DFT results

Calculations on C4H8N10O8 (P-1) (+1.6% biaxial strain in the (010) plane, other dimensions held) with r2SCAN+D3(BJ) yield an E_strain of 0.697 meV atom⁻¹ and a mean biaxial stress (tension positive) of 0.708 GPa.

With r²SCAN, we obtain for Hf3ZrO8 (I-42m) (-2% biaxial strain in the (001) plane) an E_strain of 17.30 meV atom⁻¹ and a mean biaxial stress (tension positive) of -12.77 GPa.